Crystal; Space group; Functional; Remark; Mean bond length at the Hf site for 4-fold coordination [Å]
Ta4Hf3VC6 (tantalum hafnium vanadium carbide); P1, triclinic; r2SCAN; -; 2.247
HfV3Bi2; Cmcm; r2SCAN; doubtful; 2.777